First-principles data

At the r2SCAN+rVV10 level, the reaction [C4H9S]* + LaCp3 → C5H5* + [C4H9S]La(C5H5)2 (LaCp3 = tris(cyclopentadienyl)lanthanum) at a full inhibitor layer of butanethiol (bound by BuSH → C4H9S* + ½ H2; 5.6 per nm²), less one molecule per cell, on bare TiN(100) (1.78 nm² cell) (remark: not checked against measurements; from a constrained structure, not a true saddle; the reference layer relaxed to a lower form; the top may be a constrained point on the way into the layer) shows an energy of the transition state with respect to the separated reactants of 0.96 eV.
According to optB88-vdW//r2SCAN+rVV10, the reaction [C8H17O3P]* + HfCl4 → Cl* + [C8H17O3P]HfCl3* at a full inhibitor layer of octylphosphonic acid (bound by OctPO3H2 + OH* → PC8H17O3* + H* + H2O; 5.0 per nm²) on non-crystalline HfO<sub>2</sub> with 6.7 surface OH groups per square nanometer (1.19 nm² supercell) (remark: not checked against measurements; one patch of a glass that a learned potential made; the reference layer relaxed to a lower form; the top may be a constrained point on the way into the layer) has an energy of the transition state with respect to the separated reactants of 1.44 eV and an activation barrier from the adsorbed state of 1.94 eV.
At the optB88-vdW//r2SCAN+rVV10 level, the reaction Ru(tmm)(CO)3 → Ru(tmm)(CO)2* + CO (Ru(tmm)(CO)3 = tricarbonyl(trimethylenemethane)ruthenium) at a full inhibitor layer of (dimethylamino)dimethyl(octyl)silane (bound by SiMe2(nOct)(NMe2) + H* → SiC10H23* + C2H7N; 2.8 per nm²), less one molecule per cell, on non-crystalline SiO<sub>2</sub> with 4.1 surface OH groups per square nanometer (1.45 nm² supercell) (remark: not checked against measurements; an unconfirmed saddle; one patch of a glass that a learned potential made; the reference layer relaxed to a lower form; the slab has a lower form) shows an energy of the transition state with respect to the separated reactants of 0.89 eV, an activation barrier from the adsorbed state of 1.84 eV and a TS energy on the inhibited surface relative to that on the uninhibited surface, each at its best site of 0.19 eV.
According to r2SCAN+rVV10, the reaction [C3H4F3S]* + HfCl4 → Cl* + [C3H4F3S]HfCl3 at a full inhibitor layer of CF3C2H4SH (bound by CF3C2H4SH → C3H4SF3* + ½ H2; 6.1 per nm²), less one molecule per cell, on bare Cu(111) (1.48 nm² cell) (remark: not checked against measurements; from a constrained structure, not a true saddle; the reference layer relaxed to a lower form) has an energy of the transition state with respect to the separated reactants of 1.56 eV and an activation barrier from the adsorbed state of 2.00 eV.
At the rev-vdW-DF2//r2SCAN+rVV10 level, the reaction Hf(NMe2)4 → Hf(NMe2)3* + NMe2* (Hf(NMe2)4 = tetrakis(dimethylamido)hafnium) at a full inhibitor layer of butylsilane (bound by SiH3(nBu) → SiC4H10* + H2; 6.3 per nm²), less one molecule per cell, on clean Ru(0001) (1.57 nm² supercell) (remark: not checked against measurements; a surface atom is drawn up, over an unknown barrier; from a constrained structure, not a true saddle; the reference layer relaxed to a lower form) shows an energy of the transition state with respect to the separated reactants of 6.27 eV, an activation barrier from the adsorbed state of 6.83 eV and a TS energy on the inhibited surface relative to that on the uninhibited surface, each at its best site of 8.83 eV.
At the rev-vdW-DF2//r2SCAN+rVV10 level, the reaction Hf(NMe2)4 → C8H23HfN4* + H* (by C-H scission; Hf(NMe2)4 = tetrakis(dimethylamido)hafnium) at a full inhibitor layer of butyltrihydroxysilane (bound by Si(nBu)(OH)3 → SiC4H11O3* + ½ H2; 5.4 per nm²) on clean W(110) (1.48 nm² supercell) (remark: not checked against measurements; from a constrained structure, not a true saddle; includes a rearrangement of the surface; other bonds change too; the inhibitors move aside, over an unknown barrier) shows an energy of the transition state with respect to the separated reactants of 8.16 eV, an activation barrier from the adsorbed state of 8.65 eV and a TS energy on the inhibited surface relative to that on the uninhibited surface, each at its best site of 11.20 eV.